Calculated properties

Compound  Symmetry  Functional  Remark  Magnetic moment [μB/atom]
DyNi2BeSi  I4mm  DFT-r2SCAN  4f moments left out; the magnetic order is undecided  0.11
1T-TiSe2  -  rev-vdW-DF2  -  0.00
Ca3Al2Si6  P-3m1  DFT-r2SCAN  -  0.00
Cr2TcRu3Ge2  Pmmm  DFT-PBEsol  -  0.16